Calculated properties

| formula | space group | method | remark | result |
|---|---|---|---|---|
| TlFeTe₂ | I4̄m2 | r2SCAN+rVV10 | - | maximum magnetic moment on an individual atom 3.35 μB; magnetization 0.00 T; energy of the lowest non-ferromagnetic order relative to the ferromagnetic state -376 meV per magnetic atom |
| platinum monocarbide (PtC) | P3 | r2SCAN+rVV10 | the magnetic order is undecided | maximum magnetic moment on an individual atom 0.33 μB; magnetization 0.04 T; Fermi-level spin polarization magnitude 3 %; energy of the lowest non-ferromagnetic order relative to the ferromagnetic state 0.0 meV per magnetic atom |
| Mg₂FeO₃ | P2₁/m | r2SCAN+U | - | maximum magnetic moment on an individual atom 3.44 μB; magnetization 0.00 T; energy of the lowest non-ferromagnetic order relative to the ferromagnetic state -15 meV per magnetic atom |
| Mn₇Ti₄O₁₈ | P3 | r2SCAN+U | the magnetic order is undecided | maximum magnetic moment on an individual atom 4.31 μB; magnetization 0.48 T; energy of the lowest non-ferromagnetic order relative to the ferromagnetic state -67 meV per magnetic atom |
| Cr2Ge | Pnma | r2SCAN meta-GGA | - | maximum magnetic moment on an individual atom 3.16 μB; magnetization 0.00 T; Fermi-level spin polarization magnitude 45 % |
| CrP₂N₅ | P1̄ | HSE06+D3 | - | maximum magnetic moment on an individual atom 3.07 μB; magnetization 0.00 T; energy of the lowest non-ferromagnetic order relative to the ferromagnetic state -10 meV per magnetic atom |
| Ge₂VN₄ | P6₃/mmc | r2SCAN meta-GGA | the magnetic order is undecided | maximum magnetic moment on an individual atom 0.85 μB; magnetization 0.15 T; Fermi-level spin polarization magnitude 100 %; energy of the lowest non-ferromagnetic order relative to the ferromagnetic state 0.0 meV per magnetic atom |
| TcCCl7 | C2/m | r2SCAN+rVV10 | - | maximum magnetic moment on an individual atom 1.85 μB; magnetization 0.00 T; energy of the lowest non-ferromagnetic order relative to the ferromagnetic state -7 meV per magnetic atom |
| Ni₂Al₂O₅ | Pmma | r2SCAN+U+rVV10 | - | maximum magnetic moment on an individual atom 1.68 μB; magnetization 0.00 T; energy of the lowest non-ferromagnetic order relative to the ferromagnetic state -72 meV per magnetic atom |
| Mn₂CoRu₅ | Pmm2 | r2SCAN meta-GGA | the magnetic order is undecided | maximum magnetic moment on an individual atom 3.39 μB; magnetization 0.00 T; Fermi-level spin polarization magnitude 0.00 %; energy of the lowest non-ferromagnetic order relative to the ferromagnetic state -220 meV per magnetic atom |
| Li₃MnAl₂NbO₇ | P3m1 | r2SCAN+U | - | maximum magnetic moment on an individual atom 3.73 μB; magnetization 0.00 T; energy of the lowest non-ferromagnetic order relative to the ferromagnetic state -386 meV per magnetic atom |
| Ag2MnCO2F6 | P-1 | r2SCAN meta-GGA | the magnetic order is undecided | maximum magnetic moment on an individual atom 2.45 μB; magnetization 0.19 T; energy of the lowest non-ferromagnetic order relative to the ferromagnetic state -2 meV per magnetic atom |